r2SCAN run on orthorhombic BiSbIn2O6 in Pmn2_1, orthorhombic finished: calculated bandgap = 2.48 eV
B1WC run on ZnTiN2 in P3m1 finished: calculated bandgap = 2.16 eV
HSE06 run on orthorhombic BeZnTe2 in Pmc2_1, orthorhombic finished: calculated bandgap = 2.48 eV
PBEsol run on GaSi5 in P-6m2, on the lattice of GaAl5 finished: calculated bandgap = 0.00 eV